Calculations on CsCl-type CsBr with DFT (r2SCAN) (remark: doubtful) yield a hole effective mass (harmonic mean over directions) of 1.335 mₑ.
Calculations on C13H12Cl2N2OZn in P-1 with MS0 (remark: doubtful) yield a hole effective mass (harmonic mean over directions) of 7.237 mₑ.